Formula & Space group & System & Theory & avg. 1NN radial relaxation around the defect (+ outward, − inward) [angstrom] & Maximum host-atom displacement Δr$_{max}$ [angstrom] \\
\hline
hexagonal Ag$_{2}$Al & #189 & neutral Al vacancy (site 1 of 2), cell size N$_{atoms}$ = 27 & DFT-r2SCAN & -0.024 & 0.072 \\
hexagonal Sc$_{6}$RuBi$_{2}$ & #189 & neutral Bi vacancy, cell size N$_{atoms}$ = 27 & DFT-r2SCAN & -0.023 & 0.165 \\